Crystal	Space group	System	experimental value	Method	Remark	Result
Rb3FeO4	I4/mmm	-	-	r2SCAN	-	volume per atom 19.7 Å^3/atom
TiMoCo6	P-6m2	-	-	LAK	doubtful: it includes the strain energy of another functional's geometry	formation energy per atom 0.29 eV atom⁻¹
indium(II) selenide (InSe)	C2/m	-	InSe (rhombohedral, R3m): smallest direct gap = 1.35 eV	EV93	-	theoretical minimum vertical band gap 1.694 eV
ordered In0.5Ga0.25Al0.25Sb0.5As0.5	Cm	-0.8% [001] uniaxial strain	-	r2SCAN	-	theoretical electronic band gap 0.37 eV
Y4AuZn	P4/mmm	-1.2% equibiaxial strain in (001)	-	r2SCAN	-	lattice parameter a 3.528 Å; c 12.79 Å; crystallographic density Dx 6.446 g/cc; average nearest-neighbour interatomic distance 3.061 Å; d_min(Zn–first shell) 3.047 Å; maximum distance from Zn to its first-shell neighbors 3.047 Å
Hf4IrRhCo2	Amm2	-	-	HSE06	-	near-Fermi-level density of states (DOS, window half-width ≈ 0.2 eV) 0.307 states/eV per atom
Ba2Ga2O5	Imma	-	-	PBEsol	-	CBM effective mass 0.21 m0
InBSb2	R3m	-	-	LDA	-	wavenumber of the lowest-lying optical phonon at the Brillouin zone centre (negative if imaginary) 40.79 cm⁻¹
ordered Cs0.5K0.5NaTe	P21/m	-	-	MACE-MPA-0 (machine-learned potential)	-	energy relative to the P4mm ordering -2.214 meV/atom
V2PdAuS4	P-3m1	-	-	r2SCAN	-	near-Fermi-level density of states (DOS, window half-width ≈ 0.4 eV) 0.408 states/eV per atom
D03 triiron silicide	-	-	ordered moment = 2.2 μB (D0_3 (AlFe3 type), for Fe, 0 K, C site)	r2SCAN+SOC	-	near-Fermi-level density of states (DOS, window half-width ≈ 0.2 eV) 0.697 states/eV per atom; maximum site-projected spin moment 2.574 μB; magnitude of the largest atomic orbital magnetic moment 0.038 μB
Zr3VS2Se6	P3m1	-	-	PBEsol+DMFT	-	largest screened d-shell local moment in the paramagnetic phase 1.260 μB; highest instantaneous on-site magnetic moment of the d electrons 2.056 μB; mass enhancement m*/m 2.175
Au8Ag	I4/mmm	-	-	HSE06	-	volume per atom 17.7 Å^3/atom
CaTiF5	C2/c	-	-	PBEsol	-	shear modulus (VRH average) 30.17 GPa; isotropic Young's modulus in the Voigt–Reuss–Hill (VRH) scheme 79.99 GPa; maximum site-projected spin moment 0.730 μB; Poisson's ratio (Hill) 0.326; speed of sound (longitudinal, polycrystalline) 6.301 km s⁻¹; transverse sound velocity vt of the polycrystalline aggregate 3.204 km s⁻¹
PbBiSbB2O7	R3	keeping the BaBiSbB2O7 lattice	-	r2SCAN	-	orientationally averaged effective hole mass (harmonic average) 0.708 m0
SrMgZnSi2	P42/mmc	-	-	PBEsol	-	near-Fermi-level density of states (DOS, window half-width ≈ 0.4 eV) 0.331 states/eV per atom; energy relative to the I-4m2 ordering 9.427 meV/atom